Formula	Case	Theory	Remark	O 1s chemical shift in binding energy, referenced to the average of all O sites in the defect-free film [eV]
amorphous In-Ga-Zn oxide (In:Ga:Zn = 2:3:1)	O atom (neighbours In at 2.08 Å (which has 5 O), Ga at 2.11 Å (5 O), In at 2.14 Å (5 O), Zn at 2.14 Å (4 O); 2.79 Å from the defect) at an O vacancy (charge +2; the missing O was bonded to 1 In, 1 Ga and 1 Zn; nearest metals Zn at 2.3 Å, In at 2.4 Å, Ga at 2.6 Å, In at 3.0 Å and In at 3.2 Å)	LAK ΔSCF on r2SCAN geometries	not checked against measurements; a learned potential made the glass; includes a lasting rearrangement of the glass; without the cell's charged background, about 0.2 eV higher per unit of positive charge	-0.04